First-principles data

| crystal | symmetry | method | bulk modulus [GPa] |
|---|---|---|---|
| Al$_{4}$InNAs$_{4}$ | Imm2, no. 44 | GGA-PBEsol | 80 |